Calculated properties

Rb2TaF4 (space group I4/mmm, #139), lattice fixed to that of Rb2VF4 by HSE06 hybrid DFT -> calculated band gap 0.00 eV
KAgCdSeS (space group P-1, #2) by GGA-PBEsol (remark: without LO-TO splitting) -> highest zone-center phonon 344 cm-1